First-principles data

Compound  Space group  Case  Method  Remark  Result
Al1 Cu2 Ga1 S4  I-4, #82  neutral Cu vacancy (site 2 of 2), (001) biaxial strain ε = +2.25%, 32-atom cell, relative to the pure elements  GGA-PBE  -  formation energy E_f 0.76 eV
Hf1 Pt3 Se4 Te4  P3m1, #156  -  r2SCAN+D3(BJ)  doubtful  unit-cell parameter c 5.838 Å